Computed values

an extra S atom in amorphous Ti35Si22N43, in one cell, at the highest saddle of the easiest endless path, with nearby atoms N 1.95, Ti 2.35, Ti 2.46, Ti 2.48, Ti 2.50, Ti 2.93 Å away, without zero-point energy / RPBE on rescaled r²SCAN geometries (remark: not checked against measurements; the glass itself settled at a site, which makes this unsure; the glass itself settled at a saddle, which makes this unsure; a most stable site has a host atom moved to another place, and a lower one may have been missed; for H in metallic glasses such barriers are mostly above the measured ones; a learned potential made the glass) / activation energy for diffusion Q_d: 2.76 eV
additional O atom in a-Ti38B25N37, averaged over supercells, no ZPE correction / PBEsol on rescaled r²SCAN geometries (remark: not checked against measurements; a cell of the glass isn't fully settled; the settled glass's own saddles weren't calculated, which makes the barrier unsure; a most stable site has a host atom moved to another place, and a lower one may have been missed; a site's energy may be too low, if the glass itself settled; for H in metallic glasses such barriers are mostly above the measured ones; a learned potential made the glass) / activation energy for diffusion Q_d: 3.27 eV
an extra F atom in amorphous W64B20N16, mean over cells, without zero-point energy / RPBE on rescaled r²SCAN geometries (remark: not checked against measurements; a site's energy may be too low, if the glass itself settled; a most stable site has a host atom moved to another place, and a lower one may have been missed; one hop may have a higher saddle; a cell of the glass isn't fully settled; the settled glass's own saddles weren't calculated, which makes the barrier unsure; an unconverged hop may be higher; leaves out a cell with no converged saddle; for H in metallic glasses such barriers are mostly above the measured ones; a learned potential made the glass) / activation energy for diffusion Q_d: 3.20 eV